Within r2SCAN on r2SCAN+rVV10 geometries, the reaction Si-O + HBr → Si-Br + H-O of one molecule with one Si-O bond in fluorinated silica glass (SiOF) at 7 at.% F (simulated as Si₃₆F₈O₆₈) (one reaction site chosen for its low-lying saddle point, scissile bond 1.62 Å, target Si with a first shell of 1 F and 3 O, leaving O shared by 2 Si at an angle of 122°) (remark: not checked against measurements; the glass is a bond-switching model) is found to have a pre-reactive complex energy relative to the separated reactants (free molecule and empty glass) of 0.35 eV.

zinc blende GaN co-doped with 12.5% Sr and 12.5% Ge on the cation sites (σ = 0, single SQS configuration, Ga₃₆Sr₆Ge₆N₄₈) was studied in r2SCAN+rVV10 (remark: not checked against measurements), where its a-axis lattice parameter equals 4.606 Å.

In_Mo in the outermost atomic layer of Mo(111) was studied in rev-vdW-DF2 (remark: this method missed its lab check on pure metals), where its ΔE for host + InH₃(g) → host with In in place of one Mo + 3/2 H₂(g) + Mo(s) equals -3.44 eV and its energy change on moving the impurity to this site from an equivalent site 5.2 Å below the surface equals -2.80 eV.

polar orthorhombic HfO₂ (space group Pca2_1) with 6.25% of the cations replaced by Y and 6.25% by P (σ = 0, single SQS configuration, Hf₂₈Y₂P₂O₆₄) was studied in r2SCAN meta-GGA (remark: not checked against measurements), where its a-axis lattice parameter equals 5.290 Å, its b-axis length equals 5.073 Å and its c equals 5.104 Å.

An O atom (neighbours Ga at 1.91 Å (which has 4 O), Zn at 1.96 Å (4 O), Zn at 1.98 Å (3 O), Zn at 1.98 Å (3 O); 2.64 Å from the defect) at an O vacancy holding one H (charge +1; as H on metal; the missing O was bonded to 5 Zn; nearest metals Zn at 2.1 Å, Zn at 2.1 Å, Zn at 2.4 Å, Zn at 2.4 Å and Zn at 2.8 Å) in amorphous ternary oxide containing gallium and zinc in a mole ratio of 1 to 5 was studied in r2SCAN meta-GGA (remark: not checked against measurements; a learned potential made the glass; without the cell's charged background, about 0.2 eV higher per unit of positive charge; with the core hole its sign may differ), where its initial-state chemical shift of the O 1s binding energy from its mean in the defect-free film equals 0.69 eV and its O 1s binding energy shift without final-state effects, relative to the same atom in the absence of the defect equals 0.52 eV.

Within PBEsol on r2SCAN+rVV10 geometries, a t-Hf₀.₅Zr₀.₅O₂ (101) slab in vacuum (P42/nmc, 6 cation layers) (indexed on a 3.6 × 3.6 × 5.2 Å cell, Hf and Zr in alternate planes, with 2 H2O taken up on each face, doped with 2 La for Hf and 1 O vacancy per 45 Å² cell, dopants in the second cation layer at the face with the higher vacuum level before doping) (remark: not checked against measurements) is found to have a La dopant formation energy with hexagonal La₂O₃ as source and monoclinic HfO₂ as sink of -0.280 eV per La.

Within r2SCAN meta-GGA, interstitial hydrogen in amorphous indium tin zinc oxide (In:Sn:Zn = 4:1:1) (defect charge -1, H bridging two In at 1.84 and 1.91 Å, H to nearest O 2.23 Å) (remark: a learned potential made the glass; this method's wavenumbers just missed their lab check) is found to have a maximum harmonic vibrational wavenumber of H of 1526 cm^-1 and a QTAIM charge of H of -0.39 e.

The band of the antisymmetric Mo-C stretch of C bonded to Mo and O (3 modes per cell) at the reacting site after the step Mo(CO)6 → Mo(CO)5* + CO on β-Si3N4(0001) with 6.0 NH2 and 6.0 NH per nm² (1.5 nm² cell) was studied in rev-vdW-DF2 (remark: the product may have lower forms), where its d_avg of the bonds involved in the stretching mode equals 2.044 Å.

An O atom (bonded to 2 In and 1 Zn; 3.74 Å from the defect) at an O vacancy (charge +2; the missing O was bonded to 3 In and 1 Zn; nearest metals In at 2.2 Å, In at 2.3 Å, Zn at 2.7 Å, In at 2.7 Å and In at 3.4 Å) in amorphous ternary oxide containing indium and zinc in a mole ratio of 5 to 1 was studied in r2SCAN meta-GGA (remark: such values missed their lab check; a learned potential made the glass), where its NQCC C_Q for ¹⁷O equals 4.69 MHz and its asymmetry parameter η of the electric field gradient tensor equals 0.23.

Within rev-vdW-DF2, Cu(C₂H₅)* → Cu(C₂H₄)* + H* on Al/Cu-terminated θ-CuAl₂(101) (remark: this method puts whole depositions too far uphill) is found to have an energy change of the surface reaction, each species adsorbed on its own of 0.33 eV.

Within r2SCAN+rVV10, GaN(101̄0) with one OH on each top Ga and one H on each top N, after adsorption of 4.1 HCl per nm² (0.99 nm^2 surface supercell) (remark: a rebuilt layer, which a real surface needn't reach) is found to have a Bader charge state (average net charge) of newly added H attached to 1 N of 0.42 e and a mean bonded H-N interatomic distance, added H attached to 1 N of 1.023 Å.

Mg on the Si site neighboring S on the O site in α-quartz silica (space group P3₂21) (charge +1, spin 1/2, about C1 symmetry, nucleus: O with 2 Si at 1.62 Å, 2.95 Å from the atom with the most spin) was studied in DD-PBE0 on HSE06 geometries (remark: this charge is never the stable one), where its isotropic part of the ¹⁷O hyperfine tensor equals -9.65 MHz, its anisotropic ¹⁷O hyperfine coupling constant b (A∥ = a + 2b) equals -2.56 MHz, its nuclear quadrupole coupling constant of ¹⁷O equals -5.58 MHz and its net spin within the atom's Voronoi cell equals 0.019 electrons.

Within rev-vdW-DF2, an ordered monolayer of the aminosilane C8H21NSi (O-H* + R-SiMe2(NMe2) → O-SiMe2R* + HNMe2, R = butyl) on hydroxylated wurtzite ZnO(0001), with 5.6 bridging OH per nm² (packing density 2.22 molecules/nm², 2 per supercell) (remark: this kind of calculation missed its lab check; the polar slab has an unscreened field; such tilts were far too large) is found to have an average angle between the molecular tails and the surface normal of 52.5 degrees.

Within RPBE//r2SCAN+rVV10, the reaction Cl(g) + H* → HCl(g) (abstraction by a radical) at a surface Ge atom on Ge(001)-2x1:H (periodic surface cell, 2.56 nm²) (remark: not checked against measurements; the path is probably at a poor site) is found to have a reaction energy with both reactants and products at infinite separation of -1.54 eV, a reaction energy to the adsorbed product state, referenced to the separated reactants, before desorption of -1.44 eV and an energy cost of desorbing the gaseous product from the surface of -0.09 eV.

Within LAK with a full core hole on r2SCAN geometries, an O atom (neighbours Ga at 1.82 Å (which has 4 O), Ga at 1.91 Å (4 O), Ga at 1.92 Å (4 O); 1.72 Å from the defect) at an O vacancy (charge +2; the missing O was bonded to 2 Ga and 1 Zn; nearest metals Ga at 1.8 Å, Zn at 2.3 Å, Ga at 2.4 Å, Ga at 3.1 Å and Ga at 3.1 Å) in amorphous ternary oxide containing gallium and zinc in a mole ratio of 2 to 1 (1 eV broadening, energies calibrated against the measured ZnO peak) (remark: such values missed their lab check; a learned potential made the glass) is found to have an oxygen K-edge XAS onset (0.25 Mb cross-section threshold) of 532.76 eV, a normalized first moment of the O K-edge XAS spectrum over 528–548 eV of 538.74 eV, an energy position of peak 1 of 2 in the O K-edge X-ray absorption near-edge structure of 534.1 eV and an energy position of oxygen K-edge XANES peak 2 of 2 of 538.1 eV.

Within LAK on r2SCAN geometries, a Ga atom (with a share of the trapped electrons; neighbours O at 1.85, 1.86 and 1.94 Å; nearest metal In at 2.70 Å; 1.84 Å from the defect) at an O vacancy holding one H (charge -1; as H on metal; the missing O was bonded to 2 In, 1 Ga and 1 Zn; nearest metals In at 1.7 Å, Ga at 1.8 Å, Zn at 2.3 Å, In at 2.5 Å and Zn at 3.8 Å) in amorphous phase of In-Ga-Zn-O with 4:1:1 cation stoichiometry (remark: such values missed their lab check; a learned potential made the glass; metals trap two of the electrons, and in HSE06 such forms are almost never as stable as charge +1) is found to have a ⁷¹Ga quadrupole coupling C_Q (eQV_zz/h) of 18.5 MHz and an asymmetry parameter η of the electric field gradient tensor of 0.50.

the fragmentation of adsorbed CH₃C(CH₃)NCCH₃ into CH₃C(CH₃)N and CH₃C adspecies on Al-terminated NiAl(100) was studied in rev-vdW-DF2 (remark: a structure isn't fully relaxed), where its breaking C-N bond distance at the TS equals 1.84 Å, its ν_imag of the transition state (magnitude, slab frozen) equals 353 cm^-1, its transition-state net Bader charge of the adsorbate equals -2.19 e and its ΔZPE‡ (forward) equals -0.08 eV.

Within r2SCAN on HSE06 geometries, P on Ga's site in zinc-blende GaP (space group F-43m) (charge -1, spin 1/2, about C3v symmetry, nucleus: Ga with 4 P at 2.35 to 2.37 Å, 3.99 Å from the atom with the most spin, mean of 6 alike) is found to have a net spin within the atom's Voronoi cell of 0.006 electrons.

Within rev-vdW-DF2 on r2SCAN+rVV10 geometries, the reaction Si-O + HBr → Si-Br + H-O of one molecule with one Si-O bond in a-La₂Si₂O₇ (one typical bond, r(Si–O) = 1.63 Å, CN(attacked Si) = 4 O, CN(leaving O) = 1 Si + 2 La, θ at O = 103°, 134° relative to the bond) (remark: the same calculation in r2SCAN+rVV10 missed its lab check on reaction energies; a learned potential made the glass; other bonds change too; the search is unsure in glasses with a metal; the molecule splits at another bond first) is found to have an overall reaction energy from the free gas molecule and guest-free glass to the product (negative if downhill) of 0.92 eV.

Within r2SCAN+rVV10, an N atom (in C4H13N2Si; bonded to 2 C and Si, and to Ge of the surface) of the adsorbed product of the step SiH(NMe2)3 → SiH(NMe2)2* + NMe2* on bare Ge(100) slab with p(2×2) dimer buckling (coverage = 0.78/nm2) (remark: the product may have lower forms) is found to have a d_N-C of 1.48 Å, a d_N-Si of 1.89 Å, a d(N–Ge_surf) of 2.12 Å and a vertical offset Δz from the highest non-H atom of the pre-adsorption surface of 1.5 Å.

Within HISS, N on the O site in m-zirconia (O site surrounded by 3 Zr atoms averaging 2.09 Å away, m_tot(q = +3) = 0 μB, m_tot(q = +2) = 1 μB, q = +3 not in its ground-state configuration) (remark: one charge is never the lowest (negative U); a lower electronic state was found) is found to have a ΔQ (+3/+2) of 2.48 amu^½ Å and a largest atomic displacement between the +3 and +2 charge states of 0.27 Å.

Within HSE06 hybrid DFT, a Si atom (bonded to 1 H at 1.47 Å, 1 N at 1.71 Å and 2 Si at 2.33 to 2.35 Å; bonded to the added H; 1.2 Å into the Si from the interface) at interstitial H (charge -1; 0.1 Å into the amorphous Si4O5N2 from the interface) in a stack of Si₄O₅N₂ on (001)-oriented Si (remark: one small model of the interface) is found to have a ground-state IAO charge of Si of 0.57 e.

Within DD-r2SCAN, As on the Al site in sapphire (alumina) (total magnetic moment 0 μB for q = -2 and 1 μB for q = -3) (remark: one charge is never the lowest (negative U); such values missed their lab check) is found to have a reorganisation energy λ for q = -2, starting at the q = -3 equilibrium geometry of 2.16 eV, a Huang–Rhys factor S for relaxation in charge state -2 from the geometry of charge state -3 of 49, an effective phonon energy ħΩ in charge state -2, along the -2/-3 configuration coordinate of 39 meV, a reorganisation energy λ for q = -3, starting at the q = -2 equilibrium geometry of 2.27 eV, a Huang–Rhys factor S for relaxation in charge state -3 from the geometry of charge state -2 of 54 and an effective phonon energy ħΩ in charge state -3, along the -2/-3 configuration coordinate of 37 meV.

Within harmonic transition-state theory on r2SCAN+rVV10//rev-vdW-DF2, the reaction of adsorbed PtF₆ with adsorbed Si(CH₃)₃ to form adsorbed PtF₅ and SiF(CH₃)₃ on Pt(111) (remark: the same calculation in rev-vdW-DF2 missed its lab check on barriers; the saddle is only one stage's, and another may be higher; a lower minimum lies just before the saddle; DFT didn't follow the whole path) is found to have a log10 k_fwd (s⁻¹ per site, unit coverages) at 200 °C of 4.9, a log10 k_fwd (s⁻¹ per site, unit coverages) at 300 °C of 6.2 and a log10 k_fwd (s⁻¹ per site, unit coverages) at 400 °C of 7.2.